{"compound": "Th2N2Se", "space_group": "P-3m1, No. 164", "system": "uniaxially strained by +1% along [1-100]", "method": "PET-OMat-S (machine-learned potential)", "average volume per atom [Å³ per atom]": 20.5}
{"compound": "Zn2SnGeO6", "space_group": "R3, No. 146", "method": "DFT-HSE06", "calculated band-gap energy [eV]": 3.81}
{"compound": "ZnTe", "space_group": "F-43m, No. 216", "system": "[001], [110] shear strain component = +1.5%", "method": "DFT-HSE06", "calculated band-gap energy [eV]": 2.19, "experimental value": "unstrained ZnTe (cubic, F-43m): band gap = 2.26 eV (300 K)"}
{"compound": "LuScAl4S8", "space_group": "C2/m", "method": "PET-MAD-S 1.6 (machine-learned potential)", "shear modulus (VRH average) [GPa]": 31.14, "VRH Young's modulus [GPa]": 82.21, "Poisson's ratio from the Hill-averaged bulk and shear moduli": 0.320, "speed of sound (longitudinal, polycrystalline) [km/s]": 5.796, "polycrystalline shear wave velocity [km/s]": 2.983, "Debye temperature from elastic wave velocities [K]": 367.6}
{"compound": "CdInAsS", "space_group": "R3m, No. 160", "method": "PET-OMAD-S (machine-learned potential)", "lowest ω_opt(Γ) (< 0 if imaginary) [cm^-1]": 39.73}
{"compound": "Ag3Te2", "space_group": "P4mm, No. 99", "method": "DFT-PBEsol", "electrical resistivity at 300 K [uOhm cm]": 31.9}
{"compound": "SrCO3", "space_group": "R3m, No. 160", "system": "uniaxially strained by -1% along [1-100]", "method": "DFT-r2SCAN", "lowest ω_opt(Γ) (< 0 if imaginary) [cm^-1]": 140.9, "orientationally averaged electronic relative permittivity ε_r,∞": 2.717, "zero-frequency electronic refractive index (directional average)": 1.648, "experimental value": "unstrained SrCO3 (aragonite type, Pnma): refractive index = 1.62 (average over the principal directions)"}
{"compound": "FeN2", "space_group": "Pnnm", "method": "AM05", "calculated band-gap energy [eV]": 0.00}
{"compound": "Cd6S2Se3Te", "space_group": "P3m1", "method": "Stillinger-Weber (force field)", "lowest ω_opt(Γ) (< 0 if imaginary) [cm^-1]": 34.04}
{"compound": "CsVI3", "space_group": "P63/mmc", "method": "MACE-MPA-0 (machine-learned potential)", "remark": "not the ground state", "formation energy per atom [eV per atom]": -1.07}
{"compound": "BaCu2O2", "space_group": "I41/amd, No. 141", "method": "DFT-PBEsol", "lowest ω_opt(Γ) (< 0 if imaginary) [cm^-1]": 38.92, "isotropic average of the lattice thermal conductivity tensor at 300 K [W m-1 K-1]": 2.386, "lattice contribution to the thermal conductivity normal to the c axis at 300 K [W m-1 K-1]": 2.572, "κ_ph ∥ c at 300 K [W m-1 K-1]": 2.014, "Tr(κ_L)/3 at 300 K with zero isotopic mass variance [W m-1 K-1]": 2.395}
{"compound": "AgLaTiO4", "space_group": "P4/nmm", "method": "optB88-vdW", "calculated band-gap energy [eV]": 0.98}